Within MACE-MPA-0 (machine-learned potential), VMnIrNi [Pmmm] (under uniaxial strain of +1% in the [100] direction) is found to have an E_strain of 0.876 meV atom⁻¹ and an applied uniaxial stress (σ > 0 for tension) of 2.250 GPa. chalcopyrite CuBS₂ (+3% (110) biaxial strain, out-of-plane dimension fixed) was studied in DFT (LDA), where its E_strain equals 22.74 meV atom⁻¹ and its mean in-plane normal stress in the tension-positive convention equals 8.603 GPa. Ga3BP4 [R3m] (+2% uniaxial strain along [0001]) was studied in rVV10, where its E_strain equals 4.232 meV atom⁻¹ and its applied uniaxial stress (σ > 0 for tension) equals 3.654 GPa. rock-salt CaO [Fm-3m] (-1.6% biaxial strain in the (111) plane) was studied in N12, where its E_strain equals 6.080 meV atom⁻¹ and its mean in-plane normal stress in the tension-positive convention equals -4.206 GPa. Within DFT-PBEsol, ordered ZnS₀.₆Te₀.₄ [C2] (under uniaxial strain of -1.5% in the [010] direction) is found to have an E_strain of 0.789 meV atom⁻¹ and an applied uniaxial stress (σ > 0 for tension) of -0.741 GPa. Within r2SCAN+D3(BJ), NaLiCdO₂ [C2/m] (+0.75% isotropic strain within the (001) plane) is found to have an E_strain of 0.592 meV atom⁻¹ and a mean in-plane normal stress in the tension-positive convention of 0.992 GPa. Within PET-OMat-S (machine-learned potential), 1T-PdSe2 [P-3m1] (+2.25% shear strain between [0001] and [1-100]) is found to have an E_strain of 0.245 meV atom⁻¹ and a shear stress of 0.271 GPa. Within DFT-r2SCAN, PbCO2Cl [C2/m] (+1% biaxial strain in the (010) plane) is found to have an E_strain of 0.728 meV atom⁻¹ and a mean in-plane normal stress in the tension-positive convention of 0.688 GPa. Ag₂HgGeTe₄ [I4̄2m] (+1% isotropic strain within the (100) plane) was studied in DFT-r2SCAN, where its E_strain equals 0.778 meV atom⁻¹ and its mean in-plane normal stress in the tension-positive convention equals 0.390 GPa. GaGeTe [C2/m] (under uniaxial strain of +2.25% in the [100] direction) was studied in r2SCAN+rVV10+SOC, where its E_strain equals 3.763 meV atom⁻¹ and its applied uniaxial stress (σ > 0 for tension) equals 1.936 GPa. Within GAM, Ba2La4SO7 [R3m] (+1.5% biaxial strain in the (0001) plane) is found to have an E_strain of 3.298 meV atom⁻¹ and a mean in-plane normal stress in the tension-positive convention of 1.969 GPa. Within optPBE-vdW, ZrGeO₄ [I4₁/amd] (-0.5% isotropic strain within the (001) plane) is found to have an E_strain of 0.739 meV atom⁻¹ and a mean in-plane normal stress in the tension-positive convention of -1.643 GPa. Al2B3N5 [R3m] (-2.25% biaxial strain in the (0001) plane, other dimensions held) was studied in r2SCAN+D3(BJ), where its E_strain equals 17.98 meV atom⁻¹ and its mean in-plane normal stress in the tension-positive convention equals -17.68 GPa. Within DFT (LDA), MgPb₅SSe₅ [P2/m] (+3% isotropic strain within the (001) plane) is found to have an E_strain of 11.56 meV atom⁻¹ and a mean in-plane normal stress in the tension-positive convention of 2.340 GPa. Within DFT-PBEsol, ordered Cd₀.₂₅Hg₀.₂₅Zn₀.₅S [R3m] (uniaxially strained by -4.5% along [112̄0], zero transverse strain) is found to have an E_strain of 14.29 meV atom⁻¹ and an applied uniaxial stress (σ > 0 for tension) of -4.706 GPa. Within non-SCC DFTB (tight binding), w-BN [P6₃mc] (shear strain of +2.25% between the [11̄00] and [112̄0] directions) is found to have an E_strain of 3.116 meV atom⁻¹ and a shear stress of 6.965 GPa. Within MACE-MPA-0 (machine-learned potential), NbRhGe [F4̄3m] (uniaxially strained by +1.5% along [110], zero transverse strain) is found to have an E_strain of 3.594 meV atom⁻¹ and an applied uniaxial stress (σ > 0 for tension) of 4.181 GPa. AlPO₄ [P2₁] (+2.4% (001) biaxial strain, out-of-plane dimension fixed) was studied in r2SCAN+D3(BJ)-ATM, where its E_strain equals 1.852 meV atom⁻¹ and its mean in-plane normal stress in the tension-positive convention equals 0.806 GPa. zinc-blende InP (shear strain of +3.6% between the [110] and [001] directions) was studied in DFT-r2SCAN, where its E_strain equals 4.834 meV atom⁻¹ and its shear stress equals 1.669 GPa. orthorhombic tridymite (SiO₂) [C222₁] (under uniaxial strain of +1.6% in the [100] direction) was studied in SCAN+rVV10, where its E_strain equals 0.133 meV atom⁻¹ and its applied uniaxial stress (σ > 0 for tension) equals 0.640 GPa. ordered Mg₀.₈Zn₀.₂Se [R3m] (under uniaxial strain of +1.5% in the [11̄00] direction) was studied in DFT-r2SCAN, where its E_strain equals 0.978 meV atom⁻¹ and its applied uniaxial stress (σ > 0 for tension) equals 0.828 GPa. Within DFT-r2SCAN, Mg₂GeO₄ [Fd3̄m] (under uniaxial strain of -1.5% in the [001] direction) is found to have an E_strain of 1.614 meV atom⁻¹ and an applied uniaxial stress (σ > 0 for tension) of -3.421 GPa. Within DFT-r2SCAN, In₄Ga₃P₃As₄ [R3m] (under uniaxial strain of +3% in the [0001] direction) is found to have an E_strain of 8.330 meV atom⁻¹ and an applied uniaxial stress (σ > 0 for tension) of 3.574 GPa. TiSiC₂ [P3m1] (uniaxially strained by -3% along [0001], zero transverse strain) was studied in DFT-r2SCAN, where its E_strain equals 7.843 meV atom⁻¹ and its applied uniaxial stress (σ > 0 for tension) equals -6.965 GPa. wurtzite ZnO [P6₃mc] (+1.6% (101̄0) biaxial strain, out-of-plane dimension fixed) was studied in AM05, where its E_strain equals 5.373 meV atom⁻¹ and its mean in-plane normal stress in the tension-positive convention equals 4.654 GPa. wolframite-type InVO4 [P2/c] (-0.75% biaxial strain in the (100) plane) was studied in r2SCAN+SOC, where its E_strain equals 1.005 meV atom⁻¹ and its mean in-plane normal stress in the tension-positive convention equals -1.965 GPa. Bi₂OS₂ [P4/nmm] (+3% (110) biaxial strain, out-of-plane dimension fixed) was studied in MACE-MPA-0+D3(BJ) (machine-learned potential), where its E_strain equals 19.26 meV atom⁻¹ and its mean in-plane normal stress in the tension-positive convention equals 4.370 GPa. fcc Pt (under uniaxial strain of +3% in the [111] direction) was studied in PET-MAD-S 1.6 (machine-learned potential), where its E_strain equals 4.612 meV atom⁻¹ and its applied uniaxial stress (σ > 0 for tension) equals 3.310 GPa. Al₂ZrO₅ [Cmcm] (+1% (001) biaxial strain, out-of-plane dimension fixed) was studied in MACE-MPA-0 (machine-learned potential), where its E_strain equals 2.880 meV atom⁻¹ and its mean in-plane normal stress in the tension-positive convention equals 3.909 GPa. zinc-blende ZnS [F4̄3m] (under uniaxial strain of -2% in the [001] direction) was studied in Stillinger-Weber (force field), where its E_strain equals 1.335 meV atom⁻¹ and its applied uniaxial stress (σ > 0 for tension) equals -1.083 GPa. Within DFT-PBEsol, Hg2Cd2Se3Te [Pm] (-1.5% biaxial strain in the (100) plane) is found to have an E_strain of 3.365 meV atom⁻¹ and a mean in-plane normal stress in the tension-positive convention of -1.210 GPa. Within r2SCAN+rVV10, chalcopyrite CdSnSb₂ (+2.4% (100) biaxial strain, out-of-plane dimension fixed) is found to have an E_strain of 11.42 meV atom⁻¹ and a mean in-plane normal stress in the tension-positive convention of 2.105 GPa.